MgMoF6 (C2/m), O substitutional on F (O_F) (site 1 of 2), 1/24 substitution by HSE06+D3(BJ) => computed maximum gap around the Fermi energy 2.876 eV, computed gap between the highest occupied and lowest unoccupied levels 2.282 eV, net spin magnetic moment per cell 7 μ_B, maximum local spin moment 1.278 μ_B
orthorhombic perovskite strontium stannate (Pnma) by sX-LDA => computed maximum gap around the Fermi energy 3.378 eV, computed gap between the highest occupied and lowest unoccupied levels 3.378 eV [experimental value: band gap = 4.0 eV (approximate value)]
BaLa2PdO5 (P4/mbm), In substitutional on Pd (In_Pd), 1/4 substitution by HSE => computed maximum gap around the Fermi energy 1.813 eV, computed gap between the highest occupied and lowest unoccupied levels 1.813 eV, net spin magnetic moment per cell 1 μ_B, maximum local spin moment 0.710 μ_B
Ga3Al4N7 (R-3m) by r2SCAN+D3(BJ)-ATM => computed maximum gap around the Fermi energy 3.316 eV, computed gap between the highest occupied and lowest unoccupied levels 3.316 eV
Ga3AlPAs3 (P3m1), neutral Ga-on-P antisite defect (Ga_P), 32-atom simulation cell by GGA-PBEsol => computed maximum gap around the Fermi energy 0.221 eV, computed gap between the highest occupied and lowest unoccupied levels 0.000 eV
MgVO3 (Cmcm), Co substituting for Mg, 1 in 6 by r²SCAN => computed maximum gap around the Fermi energy 1.252 eV, computed gap between the highest occupied and lowest unoccupied levels 1.252 eV
SbVO4 (I41md) by HSE (remark: doubtful) => computed maximum gap around the Fermi energy 1.704 eV
monoclinic zinc diarsenide, Li substitutional on Zn (Li_Zn) (site 1 of 2), 1/8 substitution by TASK => computed maximum gap around the Fermi energy 0.850 eV, computed gap between the highest occupied and lowest unoccupied levels 0.000 eV [experimental value: undoped ZnAs2 (P21/c): band gap = 0.9 eV (298 K)]